1. α-cristobalite SiO2(101) with 4.9 single silanols per nm², band of the O-H stretch of hydrogen-bonded OH bonded to Si (the lower in wavenumber of 2 such; one mode per cell) at the reacting site after the step O-H* + SiMe3(OEt) → O-SiMe2(OEt)* + CH4, 1.6 nm² cell: PBEsol (remark: not checked against measurements; the product may have lower forms) I_IR per cell (E ⊥ surface) 240 km/mol
2. Mn_4 on clean ZrN(100), most stable isomer not lying flat on the surface: r2SCAN+rVV10 shortest Mn-Mn distance in the cluster 2.59 angstrom, shortest interatomic distance to N in the surface 2.00 angstrom, Σq_Bader over the cluster atoms -0.22 e, total Hirshfeld spin moment of the cluster 8.3 μB, cluster adhesion energy referenced to the unrelaxed gas-phase cluster in its supported shape (positive means bound) 6.87 eV
3. single Ni interstitial in amorphous SiO2 containing one OH group for every six Si atoms, charge state q = +2, lowest-energy site per supercell, averaged over supercells: r2SCAN (remark: this method missed its lab check; the glass is a bond-switching model) nearest-neighbor distance of Ni 2.00 angstrom
4. amorphous InZnO_x (In/Zn = 1/3), O atom (bonded to 2 In and 2 Zn; 3.71 Å from the defect) at an O vacancy (charge +2; the missing O was bonded to 1 In and 3 Zn; nearest metals Zn at 2.3 Å, Zn at 2.3 Å, Zn at 2.5 Å, In at 2.5 Å and Zn at 3.1 Å): r2SCAN (remark: not checked against measurements; a learned potential made the glass; includes a lasting rearrangement of the glass; without the cell's charged background, about 0.2 eV higher per unit of positive charge; with the core hole its sign may differ) initial-state O 1s binding energy relative to the average for oxygen in the defect-free film -0.37 eV, change in the atom's initial-state O 1s binding energy on introducing the defect -0.05 eV
5. oxidative reaction between the HO2⁻ ion and the Si–H bond of SiH(SiH3)2–H (a molecular model of silicon) in aqueous medium, multistep oxidation in 1 M etchant with 6 extra explicit solvent waters: PBE0-D3(BJ)/SMD//B3LYP-D4 (remark: this method missed its lab check; the change with temperature is unreliable) log10(k_Eyring/s⁻¹) per bond at 80 °C with 1 mol/L etchant 0.2
6. zincblende gallium monophosphide (space group #216), Ga_i center, N↑ − N↓ equivalent to 0 μB at q = +1 and 1 μB at q = 0: r2SCAN (remark: one charge is never the lowest (negative U); from an extrapolated curve; such values missed their lab check) E_rel (q = 0, from the q = +1 geometry) 0.58 eV
7. freestanding (101)-oriented tetragonal Hf0.5Zr0.5O2 (P42/nmc) thin film with a thickness of 6 cation layers, indexed on a 3.6 × 3.6 × 5.2 Å cell, Hf and Zr in alternate planes, with 2 H2O taken up on each face, doped with 2 Gd for Hf and 1 O vacancy per 45 Å² cell, dopants in the second cation layer at the face with the higher vacuum level before doping: one-shot HSE06 on r2SCAN+rVV10 orbitals and geometries (remark: the same calculation in r2SCAN+rVV10 missed its lab check; includes a lasting rearrangement of the host; includes a move of the O vacancy to the surface) energy change on dopant segregation from the film center (negative if energetically preferred) -0.083 eV per Gd
8. amorphous InGaO_x (In/Ga = 1/5), Ga atom (bonded to 5 O; 2.81 Å from the defect) at an O vacancy holding one H (charge -1; as H on metal; the missing O was bonded to 4 Ga; nearest metals Ga at 1.4 Å, Ga at 1.8 Å, Ga at 2.3 Å, Ga at 2.5 Å and Ga at 3.3 Å): r2SCAN (remark: not checked against measurements; a learned potential made the glass; it may ionize in a larger cell; metals trap two of the electrons, and in HSE06 such forms are almost never as stable as charge +1; without the cell's charged background, about 0.2 eV higher per unit of positive charge; with the core hole its sign may differ) initial-state Ga 1s binding energy relative to the average for gallium in the defect-free film -0.09 eV, change in the atom's initial-state Ga 1s binding energy on introducing the defect 0.04 eV